hexagonal Ti3TaC2 [P63/mmc]
functional: PBEsol
D(E) averaged from about 0.4 eV below to about 0.4 eV above E_F: 0.591 states/eV per atom

tetragonal Ca4Cu [P-421c], Zn_{Cu}, 25% Zn substitution
functional: optB86b-vdW
D(E) averaged from about 0.4 eV below to about 0.4 eV above E_F: 0.971 states/eV per atom

cubic tellurium [Pm-3m], Sb_{Te}, site fraction 1/64
functional: PBEsol+D3(BJ)
D(E) averaged from about 0.4 eV below to about 0.4 eV above E_F: 0.598 states/eV per atom

cubic VNi3Se4 [P-43m], Pt_{Ni}, site fraction 1/12
functional: PBEsol
D(E) averaged from about 0.4 eV below to about 0.4 eV above E_F: 0.844 states/eV per atom

tetragonal SrMg2In9 [P4/mmm], neutral Sr_{Mg}, 24 atoms per supercell
functional: HSE06
D(E) averaged from about 0.4 eV below to about 0.4 eV above E_F: 0.386 states/eV per atom

rhombohedral ordered LaAs0.5Sb0.5 [R-3m], P_{As}, site fraction 1/7
functional: PBEsol
remark: doubtful: the average over energy may be far from the value at the Fermi level itself, and can even change the other way
D(E) averaged from about 0.4 eV below to about 0.4 eV above E_F: 0.217 states/eV per atom

HfTaNbC3 [P4mm]
functional: HISS
D(E) averaged from about 0.4 eV below to about 0.4 eV above E_F: 0.226 states/eV per atom

ZrTiPd2Cu2Al2 [P-4m2], V substituting for Ti, 1 in 4
functional: PBEsol
D(E) averaged from about 0.4 eV below to about 0.4 eV above E_F: 0.433 states/eV per atom